Within EAM (force field), a TaMo4(010) slab in Fmmm, orthorhombic (6.8 Å film) is found to have a surface formation energy of 2.14 J/m^2.